First-principles data

| formula | symmetry | system | theory | remark | result |
|---|---|---|---|---|---|
| tetragonal YbRu2Si2 | I4/mmm | - | revTPSS | - | DOS within ~0.4 eV of EF 0.423 states/eV per atom |
| MnNi3 | P63/mmc | Co substituting for Mn, 1 in 6 | DFT-r2SCAN | - | DOS within ~0.4 eV of EF 0.681 states/eV per atom; spin polarization around the Fermi energy -49.52 %; total magnetization of the cell 32.63 μB; largest single-site spin moment (m_max) 3.647 μB |
| rhombohedral BiSbAs2 | R3m | germanium replacing antimony (Ge_Sb), 1 in every 7 substituted | DFT-r2SCAN | - | DOS within ~0.4 eV of EF 0.156 states/eV per atom |
| tetragonal Ca4InSb | P4/mmm | neutral vacant calcium site (Va_Ca), 24 atoms per supercell | DFT-r2SCAN | - | DOS within ~0.4 eV of EF 0.478 states/eV per atom |
| trigonal Zr2S3 | P-31c | - | GFN1-xTB (tight binding) | doubtful: it relaxed to a cell whose proportions differ from the given one's by over 8% | DOS within ~0.4 eV of EF 2.598 states/eV per atom |
| orthorhombic Sr7Pd2Ag2 | Imm2 | neutral vacant silver site (Va_Ag) (7-fold site), 33 atoms per supercell | DFT-r2SCAN | - | DOS within ~0.4 eV of EF 0.606 states/eV per atom |
| monoclinic ScCu9Al2 | C2/m | neutral vacant aluminum site (Va_Al), 36 atoms per supercell | mBEEF | - | DOS within ~0.4 eV of EF 0.434 states/eV per atom |
| orthorhombic Ba4CuAgO8 | Cmmm | - | OFR2 | - | DOS within ~0.4 eV of EF 0.597 states/eV per atom |
| Mn2FeSn3 | Cmmm | Cd substituting for Sn (site 1 of 2), 1 in 18 | DFT-PBEsol | - | DOS within ~0.4 eV of EF 0.564 states/eV per atom; spin polarization around the Fermi energy -37.13 %; total magnetization of the cell 36.7 μB; largest single-site spin moment (m_max) 2.482 μB |
| tetragonal MgIr2In | P4/mmm | neutral vacant indium site (Va_In), 32 atoms per supercell | v2-sregTM | - | DOS within ~0.4 eV of EF 0.532 states/eV per atom |
| rhombohedral Hf4InTe8 | R-3m | - | DFT-r2SCAN | - | DOS within ~0.4 eV of EF 0.334 states/eV per atom |
| γ2-Mn5Al8 | R3m | copper replacing manganese (Cu_Mn) (next to 7 Al and 5 Mn), 1 in every 10 substituted | DFT-HSE06 | - | DOS within ~0.4 eV of EF 0.379 states/eV per atom; spin polarization around the Fermi energy -22.36 %; total magnetization of the cell 32.9 μB; largest single-site spin moment (m_max) 4.066 μB |
| tetragonal NbMoPt14 | P4/mmm | neutral vacant platinum site (Va_Pt) (site 3 of 5), 32 atoms per supercell | DFT-r2SCAN | - | DOS within ~0.4 eV of EF 0.963 states/eV per atom |
| orthorhombic La2PdCu3 | Fmmm | neutral palladium antisite on the lanthanum site (Pd_La) (next to 8 Cu and 4 Pd), 36 atoms per supercell | DFT-PBEsol | - | DOS within ~0.4 eV of EF 0.590 states/eV per atom |
| triclinic Sn3Ge3Si8 | P1 | neutral vacant silicon site (Va_Si) (site 1 of 8), 42 atoms per supercell | SG4 | - | DOS within ~0.4 eV of EF 0.163 states/eV per atom |
| tetragonal ScZr2Al | P4/mmm | - | rev-vdW-DF2 | - | DOS within ~0.4 eV of EF 0.959 states/eV per atom |
| trigonal Sn3Si5 | P3m1 | neutral vacant silicon site (Va_Si) (site 4 of 5), 32 atoms per supercell | DFT-r2SCAN | doubtful | DOS within ~0.4 eV of EF 0.229 states/eV per atom |
| orthorhombic Y3RhAlIn2Ge2 | Ama2 | - | GAM | - | DOS within ~0.4 eV of EF 0.364 states/eV per atom |
| rhombohedral Sr2Ir3Rh | R-3m | neutral vacant strontium site (Va_Sr), 24 atoms per supercell | DFT-HSE06 | - | DOS within ~0.4 eV of EF 0.602 states/eV per atom |
| β-PdCu | - | tin replacing copper (Sn_Cu), 1 in every 16 substituted | DFT-PBEsol | - | DOS within ~0.4 eV of EF 0.650 states/eV per atom |
| tetragonal HfFe2B2 | I4/mmm | - | vdW-DF2 | - | DOS within ~0.4 eV of EF 0.604 states/eV per atom; largest single-site spin moment (m_max) 1.549 μB |
| MnFe2Ga3 | Cmmm | Zn substituting for Fe, 1 in 12 | DFT-PBEsol | - | DOS within ~0.4 eV of EF 0.646 states/eV per atom; spin polarization around the Fermi energy 0.80 %; total magnetization of the cell 2.251 μB; largest single-site spin moment (m_max) 2.653 μB |
| trigonal MgLaNi2P2 | P-3m1 | lithium replacing magnesium (Li_Mg), 1 in every 4 substituted | optPBE-vdW | - | DOS within ~0.4 eV of EF 0.492 states/eV per atom |
| orthorhombic LaPtGe2 | Cmcm | - | DFT-HSE06 | - | DOS within ~0.4 eV of EF 0.308 states/eV per atom; G_Hill 52.19 GPa; E_Hill 135.0 GPa; ν (Hill average) 0.293; polycrystalline longitudinal elastic wave velocity vl 4.336 km/s; vt (polycrystal) 2.346 km/s |
| Y8Ge5Te | I-4 | neutral C interstitial, 28-atom cell | rev-vdW-DF2 | - | DOS within ~0.4 eV of EF 0.524 states/eV per atom |
| WC-type molybdenum mononitride | P-6m2 | antimony replacing molybdenum (Sb_Mo), 5.56% Sb doping | r²SCAN+SOC | - | DOS within ~0.4 eV of EF 0.524 states/eV per atom |
| trigonal Fe6BSi2 | P31m | neutral vacant silicon site (Va_Si), 27 atoms per supercell | N12 | - | DOS within ~0.4 eV of EF 0.808 states/eV per atom; spin polarization around the Fermi energy -34.93 %; total magnetization of the cell 35.84 μB; largest single-site spin moment (m_max) 2.281 μB |
| hexagonal Sc5Si3 | P6_3/mcm | zirconium replacing scandium (Zr_Sc) (15-fold site), 1 in every 20 substituted | vdW-DF-C09 | - | DOS within ~0.4 eV of EF 0.681 states/eV per atom |
| tetragonal CrIr2Rh | I-4m2 | neutral chromium antisite on the iridium site (Cr_Ir) (site 1 of 2), 32 atoms per supercell | MS1 | - | DOS within ~0.4 eV of EF 0.812 states/eV per atom; spin polarization around the Fermi energy 20.11 % |
| MgRu6As4 | P-6m2 | Pt substituting for Ru (4-fold site), 1 in 18 | DFT-r2SCAN | - | DOS within ~0.4 eV of EF 0.537 states/eV per atom |
| tetragonal MnIrPt2 | P4/mmm | - | HSE12s | - | DOS within ~0.4 eV of EF 0.543 states/eV per atom; largest single-site spin moment (m_max) 4.454 μB |
| rhombohedral HfTiC2 | R3m | - | TPSS | - | DOS within ~0.4 eV of EF 0.159 states/eV per atom |